Simulation summary

PBE+D3(BJ) run on 1T-SnSe2 (space group P-3m1), sheet, 1 layer finished: cleavage energy = 0.36 J m-2
MACE-MPA-0+D3(BJ) (machine-learned potential) run on Sb4S3Se3 (space group Pmc21, No. 26) finished: volume = 25.5 Å³ per atom
GGA-PBE run on BaSrHf2O6 (space group I-42m, No. 121) finished: ΔE_f = -3.38 eV per atom
GGA-PBE run on Al2Ga2PAs2Sb (space group P2, No. 3) finished: computed bandgap = 0.41 eV
PBE+D3(BJ) run on Bi2O2Se (space group I4/mmm, No. 139), (101)-oriented surface, film thickness 3.7 Å finished: electron affinity (EA) = 3.49 eV
r²SCAN run on InN, (10-10) surface slab, ~12 Å thick finished: E_vac − E_VBM = 5.23 eV
MACE-MPA-0 (machine-learned potential) run on MgInAlO4 (space group R3m, No. 160), germanium substitutional on aluminum, substituted fraction x = 1/4 finished: substitutional energy = 4.59 eV
GGA-PBEsol run on Ge3C2S2 (space group P3, No. 143), neutral germanium monovacancy (3-fold site), relative to the pure elements, supercell of 28 atoms (remark: doubtful: the cells may differ in a second way, such as a distortion that only some of them made, so their differences needn't come from the stated change) finished: E_form = 1.38 eV
LDA run on TaSnS2Se2 (space group P3m1), Cl substituting for Se (next to 3 Ta), 25% Cl finished: electronic DOS in a window of about ±0.4 eV centered on the Fermi energy = 0.344 states/eV per atom
HSE run on Pb5S4Se (space group I4/mmm, No. 139), (100)-oriented surface, film thickness 8.3 Å finished: computed minimum direct band gap = 1.747 eV
GGA-PBE run on PtPdSi2 (space group Pmc21, No. 26), tin substitutional on silicon (next to 2 Pd, 4 Pt and 2 Si), ε_biaxial = +2.4%, strain plane (010) in the ordered-cell basis, Sn doping level 25% finished: electronic DOS in a window of about ±0.4 eV centered on the Fermi energy = 0.282 states/eV per atom
PET-OMat-S (machine-learned potential) run on HfZrAl6 (space group I4mm, No. 107), (100)-oriented surface, film thickness 9.9 Å finished: surface energy γ = 1.61 J m-2